With r²SCAN, we obtain for an O atom (bonded to 2 In and 2 Ga; 2.71 Å from the defect) at an O vacancy (charge 0; the missing O was bonded to 3 In and 1 Zn; nearest metals In at 1.5 Å, In at 2.0 Å, In at 2.4 Å, Zn at 2.5 Å and Zn at 3.1 Å) in am-InGaZnO4 (remark: not checked against measurements; a learned potential made the glass; with the core hole its sign may differ) a ΔEB(O 1s, initial state) with respect to the pristine-film O average of -0.20 eV and a defect-induced initial-state shift in the O 1s binding energy of the same atom of -0.17 eV.